## trigonal Sc6Tl2B in P-3m1
DFT (r2SCAN) results
elastic shear modulus: 43 GPa
modulus of elasticity in tension: 106 GPa

## RbTl3Br4 in Pm-3m, no spin
r2SCAN+rVV10 results
elastic shear modulus: 7 GPa
modulus of elasticity in tension: 19 GPa

## NiBeSi in F-43m
DFT (r2SCAN) results
elastic shear modulus: 39 GPa
modulus of elasticity in tension: 107 GPa

## PbC6Cl2 in R-3m
r2SCAN+rVV10 results
elastic shear modulus: 42 GPa
modulus of elasticity in tension: 104 GPa

## orthorhombic copper aluminum selenide in Pna21
DFT (r2SCAN) results
elastic shear modulus: 31 GPa
modulus of elasticity in tension: 81 GPa

## orthorhombic KAgO2 in Pmmm
r2SCAN+rVV10 results
elastic shear modulus: 26 GPa
modulus of elasticity in tension: 68 GPa

## tetragonal Nb2W13Pd3In2 in P4/mmm, nonmagnetic calculation
DFT (r2SCAN) results
elastic shear modulus: 97 GPa
modulus of elasticity in tension: 256 GPa

## monoclinic caesium nitrite in P21
r2SCAN+rVV10 results
elastic shear modulus: 9 GPa
modulus of elasticity in tension: 23 GPa

## tetragonal Eu4As2O in I4/mmm
r2SCAN+rVV10 results
elastic shear modulus: 36 GPa
modulus of elasticity in tension: 90 GPa

## orthorhombic EuPdPt in Cmcm
DFT (r2SCAN) results
elastic shear modulus: 44 GPa
modulus of elasticity in tension: 118 GPa

## Lu2AsO2 in Ibam
DFT (r2SCAN) results
elastic shear modulus: 30 GPa
modulus of elasticity in tension: 80 GPa

## cubic MnRh2Zn in Fm-3m
DFT (r2SCAN) results
elastic shear modulus: 83.3 GPa
modulus of elasticity in tension: 218 GPa

## rhombohedral Tl3AgICl3 in R3m
r2SCAN+rVV10 results
elastic shear modulus: 5 GPa
modulus of elasticity in tension: 13 GPa

## orthorhombic EuPtSi2 in Cmcm
DFT (r2SCAN) results
elastic shear modulus: 53 GPa
modulus of elasticity in tension: 137 GPa

## tetragonal zircon bismuth vanadium tetraoxide in I41/amd
DFT (r2SCAN) results
elastic shear modulus: 38 GPa
modulus of elasticity in tension: 103 GPa

## rhombohedral Gd2Pt15Cd3 in R-3m
DFT (r2SCAN) results
elastic shear modulus: 59 GPa
modulus of elasticity in tension: 161 GPa